Computed values

* La2Pd4Si3P (P4mm, No. 99): DFT-r2SCAN number of electrons in occupied 3p states per Si atom 2.8, normalized first moment of the occupied Si 3p projected density of states about EF -3.38 eV, number of electrons in occupied 3p states per P atom 3.6, normalized first moment of the occupied P 3p projected density of states about EF -4.04 eV
* RbLa2CuS4 (Cmcm, No. 63): r2SCAN+rVV10 shifted to the HSE06 gap static refractive index n(0) 2.34, ε∞ 5.49, index of refraction n for 589 nm light 2.52, long-wavelength birefringence 0.134, birefringence Δn at 589 nm 0.167, optical absorption edge at 1 μm⁻¹ (direct transitions only) 3.09 eV
* Zn4V2O9 (P21, No. 4): DFT-HSE06 calculated minimum direct energy gap 4.01 eV, calculated SOC-corrected band gap 3.99 eV
* MnNiRh2 (P4/mmm, No. 123): DFT-r2SCAN compression modulus 209 GPa
* NaCuScTe3 (P21/m, No. 11): r2SCAN+rVV10 number of electrons in occupied 5p states per Te atom 4.7, normalized first moment of the occupied Te 5p projected density of states about EF -2.17 eV
* Fe5B2 (Cmmm, No. 65): DFT-r2SCAN 11 component of the elastic stiffness tensor in Voigt notation 380 GPa, 12 component of the elastic stiffness tensor in Voigt notation 129 GPa, 13 component of the elastic stiffness tensor in Voigt notation 154 GPa, 22 component of the elastic stiffness tensor in Voigt notation 331 GPa, 23 component of the elastic stiffness tensor in Voigt notation 135 GPa, 33 component of the elastic stiffness tensor in Voigt notation 328 GPa
* BiZnO2I (P21/m): r2SCAN+rVV10 shifted to the HSE06 gap static refractive index n(0) 2.25, ε∞ 5.06, index of refraction n for 589 nm light 2.35, long-wavelength birefringence 0.138, birefringence Δn at 589 nm 0.161, Vd 17
* Eu(OH)2·H2O (P21/m, No. 11): DFT-r2SCAN ρλ along the worst axis 401 ×10⁻¹⁶ Ω m², current spin polarization 9 %
* CsSnSbS3 (P21/m, No. 11): r2SCAN+rVV10 ⟨V_Bader⟩(Cs) 35.2 Å^3, ⟨V_Bader⟩(Sn) 25.0 Å^3, ⟨V_Bader⟩(Sb) 23.6 Å^3, ⟨V_Bader⟩(S) 29.9 Å^3
* YScIrPd (F-43m): DFT-r2SCAN ε″ (interband, 0.5 eV) 13, ε″ (interband, 0.75 eV) 31, ε″ (interband, 1 eV) 27, ε″ (interband, 1.25 eV) 22, ε″ (interband, 1.5 eV) 25, ε″ (interband, 2 eV) 13
* Y3Mg9Rh2 (Immm, No. 71): DFT-r2SCAN dNN(Mg–Rh) 2.72 Å, dNN(Y–Rh) 2.81 Å, nearest-neighbour spacing d(Mg–Mg) 2.82 Å, dNN(Y–Mg) 3.27 Å
* NaCuF3 (P21/c, No. 14): DFT-r2SCAN (remark: elastically unstable) 11 component of the elastic stiffness tensor in Voigt notation 99.8 GPa, 12 component of the elastic stiffness tensor in Voigt notation 64.1 GPa, 13 component of the elastic stiffness tensor in Voigt notation 40.0 GPa, 22 component of the elastic stiffness tensor in Voigt notation 124 GPa, 23 component of the elastic stiffness tensor in Voigt notation 40.5 GPa, 33 component of the elastic stiffness tensor in Voigt notation 83.3 GPa
* In2Al (I4/mcm): DFT-r2SCAN G-modulus 8.7 GPa, modulus of elasticity 24.6 GPa, ν 0.42, density 6.08 g cm⁻³, hydrostatic bulk modulus 50.4 GPa, universal anisotropy factor AU 0.29
* TlPuSn2Br8 (P-1, No. 2): r2SCAN+U μ_0M_s 0.13 T
* TaIrAl (P-62m, No. 189): DFT-r2SCAN dNN(Ir–Al) 2.59 Å, dNN(Ta–Ir) 2.76 Å
* Ca2AuGe2 (C2/m, No. 12): DFT-r2SCAN nearest-neighbour spacing d(Ge–Ge) 2.51 Å, dNN(Au–Ge) 2.60 Å, dNN(Ca–Ge) 3.09 Å
* La3RhPd2Sn3 (P-62m, No. 189): DFT-r2SCAN optical absorption per unit volume of a small spherical particle in water between 400 and 700 nm 13 μm²/μm³, optical absorption per unit volume of a small spherical particle in water between 700 and 1350 nm 3.7 μm²/μm³
* NiZn2Al (Pmmn, No. 59): DFT-r2SCAN lightness (L*) 80, colour parameter a* -2, CIELAB yellow-blue coordinate b* -4, chroma C* 4
* Y2Pd3AgGa4 (P-4m2, No. 115): DFT-r2SCAN mean Bader effective charge QB of Y 1.78 e, mean Bader effective charge QB of Pd -1.13 e, mean Bader effective charge QB of Ag -0.46 e, mean Bader effective charge QB of Ga 0.07 e
* TlLuTe2 (R-3m, No. 166): DFT-HSE06 calculated minimum direct energy gap 2.07 eV, calculated SOC-corrected band gap 0.79 eV, calculated lowest direct energy gap with spin–orbit effects 1.80 eV
* C16H24Br2O8 (P-1, No. 2): r2SCAN+rVV10 number of electrons in occupied 4p states per Br atom 5.0, centre of gravity of the occupied Br 4p states with respect to the top of the valence band -2.90 eV
* Mg2FeO3 (P-1): r2SCAN+U E_hull 16 meV/atom, density 4.39 g cm⁻³
* ScZr2Pt9 (P4/mmm, No. 123): DFT-r2SCAN density of states at the Fermi level 0.30 per eV per atom
* CaPb3 (Pm-3m, No. 221): DFT-r2SCAN formation enthalpy -0.41 eV per atom